| crystal | space group | method | result |
|---|---|---|---|
| FeGa8Sn7F40 | C2, monoclinic | HSE06 hybrid DFT | calculated band gap 4.4 eV |
| Zr5Zn4 | P63/mcm, hexagonal | r2SCAN meta-GGA | bulk modulus 102 GPa |